Formula & Space group & System & Method & Remark & Result \\
\hline
(-111)-oriented monoclinic HfO2 after surface hydroxylation (2.3 × 10¹⁴ terminal and 2.3 × 10¹⁴ bridging OH groups/cm²) & - & surface Hf atom (bonded to 6 O, and to As of the adsorbate; 1.9 Å below the adsorbate-free surface's top heavy atom) beside intact adsorbed AsH3, at a coverage of 0.76/nm² & HSE06 ΔSCF on r2SCAN+rVV10 geometries & its lab check passed, but had no case like this; its calibration, in a metal, may not carry over; less sure for a transition metal in a compound & Hf 4f7/2 core-level binding energy (CLBE, from the surface's pre-adsorption vacuum level, aligned to one measured peak) 21.41 eV \\
reaction AlH(NH2)(g) + e⁻ → AlH⁺(g) + NH2(g) + 2e⁻ & - & - & r2SCAN-D4//ωB97X-D3(BJ) & not checked against measurements & thermochemical threshold E_th(0 K) 11.27 eV \\
gas-phase dissociation Al(NEt2)2⁺ → Al(NEt2) + NEt2⁺ (rearranged) & - & - & ωB97M-V//ωB97X-D3(BJ) & not checked against measurements & energy of dissociation at 0 K 1.56 eV \\
amorphous mixed oxide of indium, gallium and zinc in the atomic proportions 4:2:3 & - & 12 O atoms (those within 4 Å of the defect) at an O vacancy (charge 0; the missing O was bonded to 1 In, 1 Ga and 1 Zn; nearest metals In at 1.4 Å, Zn at 1.9 Å, Zn at 2.7 Å, Ga at 3.1 Å and In at 3.4 Å) & DFT (r2SCAN) & not checked against measurements; a learned potential made the glass & average O 1s XPS binding-energy shift (initial-state approximation, referenced to the same atoms without the defect) -0.17 eV \\
DyAlO3 in its perovskite form & - & Pnma, relaxed to zero stress, pseudocubic a ≤ b ≤ c, monodomain, T = 0 K, strain held fixed & r2SCAN+rVV10 with PBEsol's Born charges and ε∞ & - & ε_s along a 16.0; static dielectric constant along b 16.8; static dielectric tensor component ε_cc 16.8 \\
acetylacetone (enol) adsorbed on hydroxylated wurtzite ZnO(0001), with 5.6 bridging OH per nm² & - & coverage 0.92 per nm², reacted: split into C5H7O2 (on Zn) and H (on O), 1 O-H bond opened & RPBE-D3//r2SCAN+rVV10 & not checked against measurements; the slab has an unscreened polarization field; other products may be lower & adsorption energy of the reacted state relative to the gas-phase molecule (negative if exothermic) -1.92 eV \\
the reaction CH3CH2CH2CH3* → CH3CH2CH2CH2* + H* on Al/Sc-terminated Al3Sc(111) & - & - & harmonic transition-state theory on optB88-vdW//rev-vdW-DF2 & the same calculation in rev-vdW-DF2 missed its lab check on barriers & lg(k_fwd/s⁻¹) at 200 °C -0.3; lg(k_fwd/s⁻¹) at 300 °C 1.9; lg(k_fwd/s⁻¹) at 400 °C 3.4; log10 of the reverse reaction rate per site in s⁻¹ at unit coverages and 300 °C 2.9; base-10 logarithm of the reactive sticking coefficient at 300 °C -9.7 \\
polar o-phase (Pca21) Hf0.5Zr0.5O2 (100) film with 6 layers of metal ions and vacuum on both sides & - & polar axis c, Hf and Zr in alternate planes, 1×2 cell, bare, doped with 1 Ti for Hf per 51 Å² cell, dopants in the outermost cation layer at the face with the lower vacuum level before doping & r2SCAN+rVV10 & not checked against measurements & solution energy relative to rutile TiO2 and monoclinic HfO2 -0.641 eV per Ti; change with doping in E_vac(high) − E_vac(low), with high and low denoting the faces as ranked before doping -0.84 eV \\
β-silicon nitride & P6_3/m & Sb(Si), charge +1, defect conc. 1E20 cm-3, w/o free-carrier scattering & PBEsol (partly with r2SCAN force constants) + T-matrix and Boltzmann transport & the same calculation in r2SCAN missed its lab check on dopants that give free carriers; the defect's scattering is probably a little low; may not be converged in the phonon mesh; this method makes the pure crystal's conductivity far too high & in-plane (⊥ c) lattice thermal conductivity at 300 K 46.6 W/(m K); c-axis lattice thermal conductivity κ_L at 300 K 86.1 W/(m K) \\
MeNH2 adsorbed on bare monoclinic ZrO2(-111) & - & intact molecule, surface coverage 0.75 nm^-2 & HSE06-D3//r2SCAN+rVV10 & - & adsorption energy, defined as E(adsorbate/surface) − E(surface) − E(free adsorbate) -1.51 eV \\
bare Rh(111) & - & reaction N2H4 → NHNH2* + H* (dissociative adsorption), 0.99 nm² cell & r2SCAN+rVV10 & r2SCAN+rVV10's magnetism here may be an artefact & TS bond length of the H–N bond that is cleaved 1.55 Å; lower bound on the size of the imaginary frequency along the reaction coordinate at the TS 887 cm⁻¹ \\
wurtzite ZnO with Mg on 25% of the cation sites & - & stress-free, one quasi-random Zn36Mg12O48 cell & hybrid DFT (HSE06) & this method missed its lab check & calculated band gap (counting any defect levels) 3.10 eV \\
amorphous mixed oxide of indium, gallium and zinc in the atomic proportions 1:1:2 & - & In atom (bonded to 5 O; 3.65 Å from the defect) at interstitial H (charge +1; as a hydroxyl; nearest metals Zn at 2.3 Å, In at 2.6 Å, In at 2.8 Å, Ga at 2.8 Å and Zn at 3.3 Å) & DFT (r2SCAN) & not checked against measurements; a learned potential made the glass; without the cell's charged background, about 0.2 eV higher per unit of positive charge; with the core hole its sign may differ & initial-state In 1s binding energy relative to the average for indium in the defect-free film 0.49 eV; initial-state In 1s core-level binding energy shift relative to the same atom in the defect-free structure 0.09 eV \\
the gas-phase dissociative electron attachment e⁻ + Ir(NO) → Ir + NO⁻ & - & - & B2GP-PLYP-D3(BJ)//ωB97X-D3(BJ) & not checked against measurements; includes a large, rough spin-orbit shift & thermochemical threshold E_th(0 K) 3.34 eV \\
reaction MoH2Cp2* → MoH2(cyclo[CCHCHCHCH])(Cp)* + H* on Mo(110) precovered with 4.6 H per nm² & - & surface cell area 1.75 nm² & RPBE//rev-vdW-DF2 & the clean surface's value is doubtful & transition-state energy relative to that on the clean surface, both referenced to the gas phase 0.14 eV \\
loss of H⁺ from gas-phase C2H6⁺ leaving neutral C2H5 & - & parent molecule: ethane & ωB97M-V//ωB97X-D3(BJ) & not checked against measurements & energy of dissociation at 0 K 6.42 eV \\
the product complex of the gas-phase protolysis Mo(CH2CHCH2)Cp(CO)2 + HI → Mo(CH2CHCH2)I(CO)2 + CpH & - & singlet & PBE0-D3(BJ)//ωB97X-D3(BJ) & not checked against measurements & H − H(separated reactants) at 298 K 10.8 kJ/mol \\
the aqueous oxidation of the Ga-As bond of Ga(OH)2(H2O)-AsH2 (a cluster model of GaAs) by H2O2 & - & 2 further explicit waters, etchant at 1 mol/L, multistep oxidation & LC-ωPBE-D3(BJ)/SMD//B3LYP-D4 & this method missed its lab check; the change with temperature is unreliable; B3LYP-D4 and ωB97M-V disagree, so the saddle may be misplaced; the metal has fewer neighbors than in many solids, so may react far more easily than its film; the metal may hold too few waters; ωB97M-V's barriers on metals are below measured ones & log10 of the Eyring rate constant per bond (s⁻¹) at 80 °C and 1 M etchant -7.2 \\
diamond cubic silicon & - & Ta(Si), μ_tot(q = 0) = 1 μB, μ_tot(q = -1) = 2 μB & HISS & - & mass-weighted lattice relaxation ΔQ between the 0 and -1 charge states 0.61 amu^½ Å; maximum displacement of any atom between the q = 0 and q = -1 geometries 0.02 Å \\
amorphous mixed oxide of indium, gallium and zinc in the atomic proportions 4:1:1 & - & In atom (bonded to 6 O; 2.73 Å from the defect) at interstitial H (charge -1; as a hydroxyl; nearest metals Ga at 2.5 Å, Zn at 2.7 Å, In at 2.7 Å, Zn at 3.1 Å and In at 3.2 Å) & LAK on r2SCAN geometries & such values missed their lab check, which had only other elements; a learned potential made the glass; it may ionize in a larger cell; metals trap two of the electrons, and in HSE06 such forms are almost never as stable as charge +1 & ¹¹⁵In NQCC (C_Q) -267 MHz \\
low-density non-crystalline InGaZnO4 (mass density 5.53 g/cm³) & - & O atom (bonded to 1 In, 1 Ga and 1 Zn; 3.24 Å from the defect) at an O vacancy (charge +2; the missing O was bonded to 2 In and 1 Ga; nearest metals In at 2.4 Å, In at 2.5 Å, Ga at 2.9 Å, Ga at 3.0 Å and Zn at 3.1 Å) & DFT (r2SCAN) & not checked against measurements; a learned potential made the glass; without the cell's charged background, about 0.2 eV higher per unit of positive charge; with the core hole its sign may differ & initial-state O 1s binding energy relative to the average for oxygen in the defect-free film 0.23 eV; initial-state O 1s core-level binding energy shift relative to the same atom in the defect-free structure 0.16 eV \\
Nb & Im-3m & Mn on Nb's site at the 1/2⟨111⟩ edge dislocation, Burgers vector 1/2⟨111⟩, line along ⟨112⟩, glide plane (110), one defect per 8.0 Å of line & r2SCAN on PBEsol geometries & this method missed its lab check in other metals & E_b to the dislocation, positive if attractive 0.54 eV \\
the gas-phase dissociation HfF2(OH)2 → HfF2(OH) + OH & - & - & ωB97M-V//ωB97X-D3(BJ) & not checked against measurements & bond dissociation energy at 0 K 5.76 eV \\
beta-MoSi2 & P6222 & interstitial P & hybrid DFT (HSE06) & - & r_min(P–Si), charge state q = -1 2.10 Å \\
O-vacancy defect in an a-Ga-Zn-O film composition of Ga:Zn = 1:5 (atomic) & - & S5 (150-atom structural model) & DFT (r2SCAN) & a learned potential made the glass; not checked against measurements & arithmetic mean of the locally relaxed energies at all O sites, relative to the lowest-energy form found, at charge +2 1.44 eV; σ_E over all O sites (q = +2, each only locally relaxed) 0.68 eV \\
the gas-phase dissociative ionization e⁻ + YOBr → YO + Br⁺ + 2 e⁻ & - & - & CCSD(T)//ωB97X-D3(BJ) & not checked against measurements & thermochemical threshold E_th(0 K) 15.70 eV \\
aqueous conversion of [In(HO2)(OH)(H2O)4]⁺ (octahedral, singlet, ligand bound by 1 O, protonated at O) to [In(H2O2)(OH)2(H2O)3]⁺ (octahedral, singlet, ligand bound by 1 OH, protonated at O and coordinated O) & - & balanced by liquid water; ligand, in any protonation state: peroxide & r2SCAN-D4/SMD//B3LYP-D4 with no outer waters & not checked against measurements & standard-state Gibbs free energy change (25 °C) 9.7 kJ/mol \\
the aqueous cleavage of the Si-Si bond of Si(OH)F-Si on an edge of a ten-atom cage cut from silicon and capped with H, as on a (100) face (a cluster model of silicon) by water & - & 3 further explicit waters, in pure water, direct path with no adduct & LC-ωPBE-D3(BJ)/SMD//B3LYP-D4 & this method missed its lab check & reactant-complex free energy at 25 °C, referenced to the free reactants 5.9 kJ/mol; Gibbs energy of the first transition state relative to the separated reactants (Si-O forms, Si-Si breaks and 2 H transfers, 25 °C) 89.3 kJ/mol; ΔG(INT) relative to isolated reactants (bond cleaved, new group on central atom, T = 25 °C) 71.1 kJ/mol; relative Gibbs energy of TS2 (2 H transfers, 25 °C, separated reactants = 0) 68.5 kJ/mol; Gibbs free energy of the product complex relative to the separated reactants at 25 °C -72.5 kJ/mol \\
55.9°[110] (-1 1 11)/(-7 7 5) ATGB in fcc Cu & - & - & DFT (r2SCAN) & not checked against measurements; a lower structure may exist; sensitive to the k-points & GB energy 0.57 J/m2 \\
AlIn3As4 & P-43m & Co(i), ordered alloy & hybrid DFT (HSE06) & a lower state may be missing; a charge may not be stable; this method missed its lab check on levels & ZPL position for electron capture by a center of charge +2 0.76 eV \\
B-Ta2O5 & C2/c & La on Ta's site & hybrid DFT (HSE06) & a further charge may be stable & minimum stable charge q_min -2 e \\
Re(0001) at a terrace loading of 3.8 F/nm² & - & etch step *ReF5 + *F → ReF6(g) (the Re is an adatom, and takes F from the terrace), 1.05 nm² surface cell & rev-vdW-DF2//r2SCAN+rVV10 & not checked against measurements; the open-shell product is less sure & net reaction energy after product desorption 2.79 eV \\